DFT results

We ran Boltzmann equation in PET-MAD, on a structure that the potential relaxed and DFT didn't on Be3SeS2 [Imm2] (temperature: 300) and found that its mean lattice thermal conductivity at 300 K by the Boltzmann equation in a learned potential is 64.69 W/(m K), its lattice thermal conductivity in its best direction at 300 K by the Boltzmann equation in a learned potential is 81.17 W/(m K), its lattice thermal conductivity in its worst direction at 300 K by the Boltzmann equation in a learned potential is 55.86 W/(m K), its ratio of the best direction's lattice thermal conductivity to the worst's at 300 K by the Boltzmann equation in a learned potential is 1.45, its mean lattice thermal conductivity with one isotope of each element at 300 K by the Boltzmann equation in a learned potential is 80.73 W/(m K) and its mean width of the phonons, as a share of their frequency, at 300 K by the Boltzmann equation in a learned potential is 0.28 %. When Co₃Mn₅O₉ [P2₁, No. 4] (temperature: 300) is calculated with Boltzmann equation in PET-OMat, on a structure that the potential relaxed and DFT didn't, the mean lattice thermal conductivity at 300 K by the Boltzmann equation in a learned potential is 3.01 W/(m K), the lattice thermal conductivity in its best direction at 300 K by the Boltzmann equation in a learned potential is 3.29 W/(m K), the lattice thermal conductivity in its worst direction at 300 K by the Boltzmann equation in a learned potential is 2.48 W/(m K), the ratio of the best direction's lattice thermal conductivity to the worst's at 300 K by the Boltzmann equation in a learned potential is 1.33, the mean lattice thermal conductivity with one isotope of each element at 300 K by the Boltzmann equation in a learned potential is 3.01 W/(m K) and the mean width of the phonons, as a share of their frequency, at 300 K by the Boltzmann equation in a learned potential is 3.23 %. We ran Boltzmann equation in PET-MAD, on a structure that the potential relaxed and DFT didn't on RuBeGe [I4mm] (temperature: 300) and found that its mean lattice thermal conductivity at 300 K by the Boltzmann equation in a learned potential is 18.39 W/(m K), its lattice thermal conductivity in its best direction at 300 K by the Boltzmann equation in a learned potential is 20.80 W/(m K), its lattice thermal conductivity in its worst direction at 300 K by the Boltzmann equation in a learned potential is 17.18 W/(m K), its ratio of the best direction's lattice thermal conductivity to the worst's at 300 K by the Boltzmann equation in a learned potential is 1.21, its mean lattice thermal conductivity with one isotope of each element at 300 K by the Boltzmann equation in a learned potential is 20.85 W/(m K) and its mean width of the phonons, as a share of their frequency, at 300 K by the Boltzmann equation in a learned potential is 0.70 %. When As₃Ba₃Sc [Cmce, No. 64] (temperature: 300) is calculated with Boltzmann equation in PET-MAD, on a structure that the potential relaxed and DFT didn't, the mean lattice thermal conductivity at 300 K by the Boltzmann equation in a learned potential is 0.89 W/(m K), the lattice thermal conductivity in its best direction at 300 K by the Boltzmann equation in a learned potential is 1.00 W/(m K), the lattice thermal conductivity in its worst direction at 300 K by the Boltzmann equation in a learned potential is 0.83 W/(m K), the ratio of the best direction's lattice thermal conductivity to the worst's at 300 K by the Boltzmann equation in a learned potential is 1.20, the mean lattice thermal conductivity with one isotope of each element at 300 K by the Boltzmann equation in a learned potential is 0.89 W/(m K) and the mean width of the phonons, as a share of their frequency, at 300 K by the Boltzmann equation in a learned potential is 2.64 %. We ran Boltzmann equation in PET-MAD, on a structure that the potential relaxed and DFT didn't on Co₂NaSb₃TaV [P3m1, No. 156] (temperature: 300) and found that its mean lattice thermal conductivity at 300 K by the Boltzmann equation in a learned potential is 3.54 W/(m K), its lattice thermal conductivity in its best direction at 300 K by the Boltzmann equation in a learned potential is 4.95 W/(m K), its lattice thermal conductivity in its worst direction at 300 K by the Boltzmann equation in a learned potential is 0.71 W/(m K), its ratio of the best direction's lattice thermal conductivity to the worst's at 300 K by the Boltzmann equation in a learned potential is 7.00, its mean lattice thermal conductivity with one isotope of each element at 300 K by the Boltzmann equation in a learned potential is 3.55 W/(m K) and its mean width of the phonons, as a share of their frequency, at 300 K by the Boltzmann equation in a learned potential is 1.32 %. When BeTe₂Zn [P-4m2, No. 115] (temperature: 300) is calculated with Boltzmann equation in PET-MAD, on a structure that the potential relaxed and DFT didn't, the mean lattice thermal conductivity at 300 K by the Boltzmann equation in a learned potential is 22.70 W/(m K), the lattice thermal conductivity in its best direction at 300 K by the Boltzmann equation in a learned potential is 23.62 W/(m K), the lattice thermal conductivity in its worst direction at 300 K by the Boltzmann equation in a learned potential is 20.88 W/(m K), the ratio of the best direction's lattice thermal conductivity to the worst's at 300 K by the Boltzmann equation in a learned potential is 1.13, the mean lattice thermal conductivity with one isotope of each element at 300 K by the Boltzmann equation in a learned potential is 24.69 W/(m K) and the mean width of the phonons, as a share of their frequency, at 300 K by the Boltzmann equation in a learned potential is 0.60 %. We ran Boltzmann equation in PET-MAD, on a structure that the potential relaxed and DFT didn't on BeCs₂SnTe₄ [C2/c, No. 15] (temperature: 300) and found that its mean lattice thermal conductivity at 300 K by the Boltzmann equation in a learned potential is 0.35 W/(m K), its lattice thermal conductivity in its best direction at 300 K by the Boltzmann equation in a learned potential is 0.44 W/(m K), its lattice thermal conductivity in its worst direction at 300 K by the Boltzmann equation in a learned potential is 0.22 W/(m K), its ratio of the best direction's lattice thermal conductivity to the worst's at 300 K by the Boltzmann equation in a learned potential is 2.01, its mean lattice thermal conductivity with one isotope of each element at 300 K by the Boltzmann equation in a learned potential is 0.35 W/(m K) and its mean width of the phonons, as a share of their frequency, at 300 K by the Boltzmann equation in a learned potential is 3.41 %. When BiKSr [P6₃/mmc, No. 194] (temperature: 300) is calculated with Boltzmann equation in PET-MAD, on a structure that the potential relaxed and DFT didn't, the mean lattice thermal conductivity at 300 K by the Boltzmann equation in a learned potential is 1.87 W/(m K), the lattice thermal conductivity in its best direction at 300 K by the Boltzmann equation in a learned potential is 2.12 W/(m K), the lattice thermal conductivity in its worst direction at 300 K by the Boltzmann equation in a learned potential is 1.75 W/(m K), the ratio of the best direction's lattice thermal conductivity to the worst's at 300 K by the Boltzmann equation in a learned potential is 1.21, the mean lattice thermal conductivity with one isotope of each element at 300 K by the Boltzmann equation in a learned potential is 1.88 W/(m K) and the mean width of the phonons, as a share of their frequency, at 300 K by the Boltzmann equation in a learned potential is 1.93 %. We ran Boltzmann equation in PET-MAD, on a structure that the potential relaxed and DFT didn't on magnesium indate (MgIn₂O₄) [Fd-3m, No. 227] (temperature: 300) and found that its mean lattice thermal conductivity at 300 K by the Boltzmann equation in a learned potential is 24.57 W/(m K), its lattice thermal conductivity in its best direction at 300 K by the Boltzmann equation in a learned potential is 24.57 W/(m K), its lattice thermal conductivity in its worst direction at 300 K by the Boltzmann equation in a learned potential is 24.57 W/(m K), its ratio of the best direction's lattice thermal conductivity to the worst's at 300 K by the Boltzmann equation in a learned potential is 1.00, its mean lattice thermal conductivity with one isotope of each element at 300 K by the Boltzmann equation in a learned potential is 24.67 W/(m K) and its mean width of the phonons, as a share of their frequency, at 300 K by the Boltzmann equation in a learned potential is 1.21 %. When CsGa₄Na₃Sb₁₆ [Pm, No. 6] (temperature: 300) is calculated with Boltzmann equation in PET-MAD, on a structure that the potential relaxed and DFT didn't, the mean lattice thermal conductivity at 300 K by the Boltzmann equation in a learned potential is 0.47 W/(m K), the lattice thermal conductivity in its best direction at 300 K by the Boltzmann equation in a learned potential is 0.85 W/(m K), the lattice thermal conductivity in its worst direction at 300 K by the Boltzmann equation in a learned potential is 0.27 W/(m K), the ratio of the best direction's lattice thermal conductivity to the worst's at 300 K by the Boltzmann equation in a learned potential is 3.19, the mean lattice thermal conductivity with one isotope of each element at 300 K by the Boltzmann equation in a learned potential is 0.47 W/(m K) and the mean width of the phonons, as a share of their frequency, at 300 K by the Boltzmann equation in a learned potential is 5.69 %. When Ga₃LiP₄Sn [P3m1, No. 156] (temperature: 300) is calculated with Boltzmann equation in PET-MAD, on a structure that the potential relaxed and DFT didn't, the mean lattice thermal conductivity at 300 K by the Boltzmann equation in a learned potential is 15.29 W/(m K), the lattice thermal conductivity in its best direction at 300 K by the Boltzmann equation in a learned potential is 21.30 W/(m K), the lattice thermal conductivity in its worst direction at 300 K by the Boltzmann equation in a learned potential is 3.25 W/(m K), the ratio of the best direction's lattice thermal conductivity to the worst's at 300 K by the Boltzmann equation in a learned potential is 6.55, the mean lattice thermal conductivity with one isotope of each element at 300 K by the Boltzmann equation in a learned potential is 16.15 W/(m K) and the mean width of the phonons, as a share of their frequency, at 300 K by the Boltzmann equation in a learned potential is 1.25 %. When Li2Zn2Ga2AsP3 [P-4m2] (temperature: 300) is calculated with Boltzmann equation in PET-MAD, on a structure that the potential relaxed and DFT didn't, the mean lattice thermal conductivity at 300 K by the Boltzmann equation in a learned potential is 9.40 W/(m K), the lattice thermal conductivity in its best direction at 300 K by the Boltzmann equation in a learned potential is 10.10 W/(m K), the lattice thermal conductivity in its worst direction at 300 K by the Boltzmann equation in a learned potential is 7.99 W/(m K), the ratio of the best direction's lattice thermal conductivity to the worst's at 300 K by the Boltzmann equation in a learned potential is 1.26, the mean lattice thermal conductivity with one isotope of each element at 300 K by the Boltzmann equation in a learned potential is 9.55 W/(m K) and the mean width of the phonons, as a share of their frequency, at 300 K by the Boltzmann equation in a learned potential is 1.76 %. When MgMn₂O₁₈Pt₄Sr₃Zn₂ [C2/m, No. 12] (temperature: 300) is calculated with Boltzmann equation in PET-OMat, on a structure that the potential relaxed and DFT didn't, the mean lattice thermal conductivity at 300 K by the Boltzmann equation in a learned potential is 5.12 W/(m K), the lattice thermal conductivity in its best direction at 300 K by the Boltzmann equation in a learned potential is 6.89 W/(m K), the lattice thermal conductivity in its worst direction at 300 K by the Boltzmann equation in a learned potential is 1.95 W/(m K), the ratio of the best direction's lattice thermal conductivity to the worst's at 300 K by the Boltzmann equation in a learned potential is 3.53, the mean lattice thermal conductivity with one isotope of each element at 300 K by the Boltzmann equation in a learned potential is 5.17 W/(m K) and the mean width of the phonons, as a share of their frequency, at 300 K by the Boltzmann equation in a learned potential is 1.91 %. We ran Boltzmann equation in PET-MAD, on a structure that the potential relaxed and DFT didn't on trimagnesium diantimonide (Mg₃Sb₂) [I-42d, No. 122] (temperature: 300) and found that its mean lattice thermal conductivity at 300 K by the Boltzmann equation in a learned potential is 3.14 W/(m K), its lattice thermal conductivity in its best direction at 300 K by the Boltzmann equation in a learned potential is 3.29 W/(m K), its lattice thermal conductivity in its worst direction at 300 K by the Boltzmann equation in a learned potential is 2.84 W/(m K), its ratio of the best direction's lattice thermal conductivity to the worst's at 300 K by the Boltzmann equation in a learned potential is 1.16, its mean lattice thermal conductivity with one isotope of each element at 300 K by the Boltzmann equation in a learned potential is 3.18 W/(m K) and its mean width of the phonons, as a share of their frequency, at 300 K by the Boltzmann equation in a learned potential is 1.63 %. Measurements on Mg3Sb2 (P-3m1) find a thermal conductivity of 1.4 W/(m K) (300 K). When Sr2CaPbSc2Ga2O10 [P1] (temperature: 300) is calculated with Boltzmann equation in PET-MAD, on a structure that the potential relaxed and DFT didn't, the mean lattice thermal conductivity at 300 K by the Boltzmann equation in a learned potential is 1.48 W/(m K), the lattice thermal conductivity in its best direction at 300 K by the Boltzmann equation in a learned potential is 1.58 W/(m K), the lattice thermal conductivity in its worst direction at 300 K by the Boltzmann equation in a learned potential is 1.32 W/(m K), the ratio of the best direction's lattice thermal conductivity to the worst's at 300 K by the Boltzmann equation in a learned potential is 1.19, the mean lattice thermal conductivity with one isotope of each element at 300 K by the Boltzmann equation in a learned potential is 1.48 W/(m K) and the mean width of the phonons, as a share of their frequency, at 300 K by the Boltzmann equation in a learned potential is 4.98 %. When lithium niobite (LiNbO₂) [P6₃/mmc, No. 194] (temperature: 300, grain: 20) is calculated with Boltzmann equation in PET-MAD, on a structure that the potential relaxed and DFT didn't, the mean lattice thermal conductivity at 300 K by the Boltzmann equation in a learned potential is 13.65 W/(m K), the lattice thermal conductivity in its best direction at 300 K by the Boltzmann equation in a learned potential is 18.01 W/(m K), the lattice thermal conductivity in its worst direction at 300 K by the Boltzmann equation in a learned potential is 4.94 W/(m K), the ratio of the best direction's lattice thermal conductivity to the worst's at 300 K by the Boltzmann equation in a learned potential is 3.65, the mean lattice thermal conductivity with one isotope of each element at 300 K by the Boltzmann equation in a learned potential is 13.73 W/(m K) and the mean width of the phonons, as a share of their frequency, at 300 K by the Boltzmann equation in a learned potential is 2.48 %.